DFT results

formula; space group; case; method; remark; result
YScInN3; I4mm; -0.8% biaxial strain in the (001) plane; r2SCAN; -; "energy relative to the unstrained cell 1.733 meV/atom; mean in-plane stress, positive in tension -2.605 GPa"
TiNiGe; P-62m; in the TiPdGe lattice; PBEsol; doubtful; "resistivity from phonons at 300 K (in the basal plane) 366.9 μΩ cm; resistivity from phonons at 300 K (along c) 168.6 μΩ cm; electron-phonon coupling constant λ 0.747; electrons' mean free path at 300 K 2.011 nm"